First-principles data

DFT-HSE06 gives monoclinic UBi₂Tl₂Se₆ (C2/m, No. 12) a calculated bandgap energy of 1.9 eV.
r2SCAN+rVV10 predicts that rhombohedral NpBi₃Rb₃S₈ (R3̄m, No. 166) has a Rb-site V_zz of -5.51 ×10²¹ V/m², an EFG asymmetry (Rb) of 0.38, a magnitude of the Rb quadrupole coupling constant of 17.8 MHz, a frequency of the uppermost Rb NQR line of 9.11 MHz, a Bi-site V_zz of 5.85 ×10²¹ V/m² and an EFG asymmetry (Bi) of 0.88.
r2SCAN+rVV10 predicts that BaCuSnP (P4/nmm) has an interband part of Im ε(ω) at a photon energy of 3 eV of 8.9 and an interband part of Im ε(ω) at a photon energy of 5 eV of 6.3.
DFT-r2SCAN predicts that tetragonal Pd₂NdO₄ (I4₁/a, No. 88) has an interband part of Im ε(ω) at a photon energy of 3 eV of 5.4 and an interband part of Im ε(ω) at a photon energy of 5 eV of 3.8.
r2SCAN+rVV10 gives monoclinic ScKRb₂Br₆ (P2₁/c, No. 14) a magnitude of the K quadrupole coupling constant of 0.683 MHz, a frequency of the uppermost K NQR line of 0.350 MHz, a Sc-site V_zz of 0.41 ×10²¹ V/m², an EFG asymmetry (Sc) of 0.61, a magnitude of the Sc quadrupole coupling constant of 2.20 MHz and a frequency of the uppermost Sc NQR line of 0.453 MHz.
DFT-r2SCAN gives cubic Zn₆AgCa₁₂ (Im3̄, No. 204) (remark: metallic, and in good metals electrons carry most of the heat) a bulk/shear modulus ratio of 2.45, a v_l of 3.70 km/s, a shear wave velocity of 1.90 km/s, a v_m of 2.13 km/s, a Debye characteristic temperature of 204 K and a κ_min of 0.43 W/(m K).
r2SCAN+rVV10 gives monoclinic Bi₂Sc₄SbSe (P2/m, No. 10) a small-sphere absorption in water over the 400–700 nm range of 13 μm²/μm³ and a small-sphere absorption in water over the 700–1350 nm range of 6.0 μm²/μm³.
DFT-r2SCAN gives monoclinic Ni₆Fe₅Cr (C2/m, No. 12) a net magnetization of 1.2 μ_B/atom.
r2SCAN+rVV10 gives monoclinic Sn₂Sr₃As₄ (C2/c, No. 15) a bulk/shear modulus ratio of 1.65, a v_l of 3.95 km/s, a shear wave velocity of 2.29 km/s, a v_m of 2.54 km/s, a Debye characteristic temperature of 244 K and a κ_min of 0.49 W/(m K).
DFT-r2SCAN gives Mg4B6O12S (I-43m) a B 2p PDOS per atom integrated over occupied states of 1.1, a centre of gravity of the occupied B 2p states with respect to the top of the valence band of -5.60 eV, an O 2p PDOS per atom integrated over occupied states of 5.1, a centre of gravity of the occupied O 2p states with respect to the top of the valence band of -2.98 eV, a S 3p PDOS per atom integrated over occupied states of 5.5 and a centre of gravity of the occupied S 3p states with respect to the top of the valence band of -0.46 eV.
DFT-r2SCAN predicts that tetragonal Pt₅WV₄ (P4/mmm, No. 123) has a d_NN(Pt–Pt) of 2.71 Å, a minimum vanadium–platinum bond distance d_min of 2.71 Å, a d_NN(V–V) of 2.71 Å and a d_NN(W–W) of 2.71 Å.
DFT-r2SCAN gives Hf3CoNi2Al3 (P-62m) a magnitude of the Co quadrupole coupling constant of 20.3 MHz, a frequency of the uppermost Co NQR line of 4.34 MHz, a Ni-site V_zz of 5.87 ×10²¹ V/m², an EFG asymmetry (Ni) of 0.00, a magnitude of the Ni quadrupole coupling constant of 23.0 MHz and a frequency of the uppermost Ni NQR line of 11.5 MHz.